hybrid DFT (HSE06) gives AgCd₂InS₄ (I4̄2m) (biaxially strained by -1.5% in the (001) plane) a volume per atom of 24.9 A^3/atom.
DFT-PBEsol predicts that CoRh₂In (Fm3̄m) has a formation enthalpy of -0.04 eV per atom.
DFT-PBEsol gives kesterite-type CZTSe (uniaxially strained by -2% along [001]) a lowest zone-center optical phonon frequency (negative if imaginary) of 57.17 cm^-1, a direction-averaged lattice contribution to the thermal conductivity at room temperature of 7.277 W/mK, an in-plane (⊥ c) lattice thermal conductivity at room temperature of 7.379 W/mK, a κL along the c axis at room temperature of 7.072 W/mK and an isotopically pure lattice thermal conductivity κ_pure at room temperature, averaged over x, y and z of 7.375 W/mK. Measurements on unstrained Cu2ZnSnSe4 (I-4) find a thermal conductivity of 3.2 W/(m K).
DFT (r2SCAN) predicts that K₂HfCl₂I₄ (C2/m) (uniaxially strained by -1.2% along [001]) has a volume per atom of 37.5 A^3/atom.
DFT (LDA) predicts that MgPb₂I₆ (C2/m) has a formation enthalpy of -1.09 eV per atom.
RPA@r²SCAN predicts that indium monoselenide (InSe) (I4/mmm) has a formation enthalpy of -0.57 eV per atom. In experiments on InSe (phase not stated), the formation enthalpy is -28.2 kcal/mol (298 K, combustion calorimetry).
DFT (r2SCAN) gives Al₅P₃Bi₂ (R3m) (in the unit cell of Al₅P₃Sb₂) a mean nearest-neighbor separation of 2.436 Å and a ⟨d⟩ from the Bi site to its 4 NNs of 2.627 Å.
hybrid DFT (HSE06) gives RbCl₂F (P4/mmm) (uniaxially strained by +0.5% along [100]) a lowest zone-center optical phonon frequency (negative if imaginary) of 57.82 cm^-1.
rVV10 gives CdSe (P3221) (on the lattice of HgSe) a D(E) averaged from about 0.4 eV below to about 0.4 eV above EF of 0.123 states/eV per atom and a highest Gamma-point phonon wavenumber of the calculated cell of 179.0 cm^-1.
DFT-PBEsol predicts that LaPtGe2As (I4mm) has a single-crystal elastic constant C33 of 145.5 GPa, a single-crystal elastic constant C44 of 29.14 GPa, a Hill-averaged Poisson ratio of 0.348, a vL (polycrystal) of 4.083 km s⁻¹, a polycrystalline transverse sound velocity of 1.973 km s⁻¹ and a Debye temperature (elastic) of 243.1 K.
rMS-RPBEl gives NbMoCN (R3m) a volume per atom of 10.8 A^3/atom.
PBEsol+DMFT predicts that Cu₂AgVTe₄ (P4̄2m) has a long-time d-shell moment in the paramagnet (maximum over sites) of 0.067 μB and a largest instantaneous d-shell moment m_inst of 1.880 μB.